DFT results

When a freestanding (100)-oriented Hf0.5Zr0.5O2 thin film 6 cation layers thick, cut from the ferroelectric orthorhombic Pca2_1 phase (polar axis c, Hf and Zr in alternate planes, with 1 × (3 O replaced by 2 N) on each face per 26 Å² cell) is calculated with r2SCAN+rVV10 (remark: not checked against measurements), the effective coordination number in cation layer 1 (counted from the polarization's positive face) is 4.9, the effective coordination number in cation layer 2 (counted from the polarization's positive face) is 5.8, the effective coordination number in cation layer 3 (counted from the polarization's positive face) is 6.9, the effective coordination number in cation layer 4 (counted from the polarization's positive face) is 6.9, the effective coordination number in cation layer 5 (counted from the polarization's positive face) is 6.1 and the effective coordination number in cation layer 6 (counted from the polarization's positive face) is 4.9.